DFT results

Compound	Symmetry	System	Theory	Remark	Result
Bi5SbTe9	-	sheet, +0.5% biaxial strain in its plane	LDA	-	CBM depth below vacuum 4.74 eV
GaBO2S	Ima2	+1.2% shear strain between [010] and [001]	r²SCAN	doubtful	hole eff. mass (directional harmonic avg.) 3.090 m_0
CuBS2	I-42d	-2.4% biaxial strain in the (001) plane	GGA-PBEsol	-	lattice strain Δd/d$_0$ of the (001) planes 2.543 %
ordered Pb$_3$P$_{0.5}$As$_{1.5}$	R-3m	+1% (0001) biaxial strain	GGA-PBE	-	calculated VBM–CBM gap 0.00 eV
MoW$_2$Si$_6$	C2/m	+0.75% (001) biaxial strain	PET-MAD-S 1.6 (machine-learned potential)	-	energy relative to the unstrained structure 2.261 meV per atom; average in-plane stress (tensile positive) 3.481 GPa
Sr$_2$Cs$_5$As$_3$	I4/mmm	-	GGA-PBE	-	volume 43.4 A^3/atom
A-type Sc$_2$O$_3$	-	uniaxial strain ∥ [11-20]: +3.6%, transverse dimensions constant	GGA-PBEsol	-	energy relative to the unstrained structure 11.56 meV per atom; uniaxial stress σ (positive in tension) 9.645 GPa
W3MoS2Se6	Pm	+1.5% uniaxial strain along [010]	LDA	-	volume 19.4 A^3/atom